Simulation summary

* surface reaction CH₂CHCHCH₂O(ads) + O(ads) → CH₂CHCHCHO(ads) + OH(ads) on Ru(0001): RPBE//rev-vdW-DF2 (remark: not checked against measurements) ΔE of reaction with adsorbates at infinite separation 0.27 eV
* the reaction MoO(OH)* → MoO2* + H* on Mo(321): RPBE//rev-vdW-DF2 (remark: this method puts whole depositions too far uphill) ΔE of reaction with adsorbates at infinite separation -1.26 eV